Q: What does r²SCAN give for wurtzite BeO (space group P63mc) (-0.75% biaxial strain in the (11-20) plane)?
A: The strain normal to the (11-20) plane is 0.354 %.

Task: estimate the HSE result for Be2Se4TeZn3 (space group R3m) (-1% biaxial strain in the (11-20) plane).
Answer: strain normal to the (11-20) plane 0.682 %